compound	space group	system	functional	result
rubidium gallium sulfide (RbGaS<sub>2</sub>)	#15	-	r²SCAN	E<sub>form</sub> -1.2 eV atom⁻¹
Cd<sub>3</sub>PbSi<sub>2</sub>O<sub>9</sub>	#14	-	HSE	calculated minimum vertical gap between the valence and conduction bands 2.33 eV; bandgap calculated with spin–orbit coupling (SOC) 2.34 eV
cesium copper hafnium selenide (CsCuHfSe<sub>3</sub>)	#63	-	r2SCAN+rVV10	shear modulus of elasticity 27 GPa; Young's modulus 66 GPa
gallium aluminum oxide (Ga<sub>3</sub>Al<sub>5</sub>O<sub>12</sub>)	#146	-	r²SCAN	crystal density 5.00 g/cm³; decomposition energy (negative if stable) 14 meV per atom; cohesive energy 5.86 eV atom⁻¹
manganese gold aluminum oxide (MnAuAlO<sub>4</sub>)	#13	-	r2SCAN+U	E<sub>form</sub> -2.0 eV atom⁻¹
titanium nickel antimonide (Ti<sub>4</sub>Ni<sub>5</sub>Sb<sub>5</sub>)	#82	-	r²SCAN	atomic volume 18 Å³ per atom
thallium indium zirconium oxide (Tl<sub>3</sub>InZr<sub>2</sub>O<sub>10</sub>)	#11	-	HSE	calculated E<sub>g</sub> 1.7 eV
MgGaAlTe4	I-4	-	r²SCAN	calculated E<sub>g</sub> 1.8 eV
TiV5W3Ag	Pmma	-	r²SCAN	crystal density 10.83 g/cm³; decomposition energy (negative if stable) 19 meV per atom; cohesive energy 5.53 eV atom⁻¹; density of states at the Fermi energy 0.99 per eV per atom
magnesium titanium tungsten oxide (Mg<sub>16</sub>Ti<sub>15</sub>WO<sub>48</sub>)	#1	non-spin-polarized	r²SCAN	crystal density 4.18 g/cm³; cohesive energy 6.18 eV atom⁻¹; density of states at the Fermi energy 0.251 per eV per atom
Bi<sub>2</sub>GeTeO<sub>8</sub>	#5	chlorine in an interstitial position (Cl<sub>i</sub>)	r2SCAN, against HSE06's band edges	donor ionization energy 2.40 eV; deepest defect level measured from the nearest band edge 1.33 eV; E<sub>A</sub> − E<sub>V</sub> 1.33 eV
potassium tin tribromide	#62	-	HSE	ε<sub>∞</sub> 4.43; min. optical phonon freq. (Γ point) -53 cm^-1; maximum zone-center phonon frequency with LO-TO splitting 165 cm^-1